DFT results

| Formula | Space group | System | Method | Remark | Isotropic hyperfine constant a(²⁹Si) [MHz] | Anisotropic part b of the silicon-29 hyperfine interaction (where A∥ = a + 2b) [MHz] |
|---|---|---|---|---|---|---|
| 4H-SiC | P63mc | Be on Si's site next to Ga on Si's site, 4H polytype, charge 0, spin 1/2, on the hexagonal site of Si and the hexagonal site of Si, about C1 symmetry, nucleus: Si with 4 C at 1.85 to 1.91 Å, 1.85 Å from the atom with the most spin | PBEsol on HSE06 geometries | not fully relaxed; probably depends on the cell's size; the isotropic part lacks core polarization | 5.93 | -0.60 |
| diamond cubic Si | - | substitutional Se paired with substitutional Au (SeSi–AuSi), charge 0, spin 1/2, about Cs symmetry, nucleus: Si with 4 Si at 2.36 to 2.37 Å, 3.79 Å from the atom with the most spin, mean of 2 alike | DD-PBE0 on HSE06 geometries | sensitive to the k-mesh; the isotropic part lacks core polarization | -22.7 | -3.78 |
| β-N₄Si₃ | - | Al substitutional on Si paired with an Al substitutional on Si (AlSi–AlSi), charge -1, spin 1/2, about Cs symmetry, nucleus: Si with 4 N at 1.69 to 1.75 Å, 4.4 Å from the atom with the most spin, mean of 2 alike | hybrid DFT (HSE06) | the isotropic part lacks core polarization | 0.82 | -0.15 |